Calculated properties

HSE06 gives the (11-20) surface of HfZrSbAs (space group P-6m2) (9.7 Å film) a workfunction of 3.98 eV.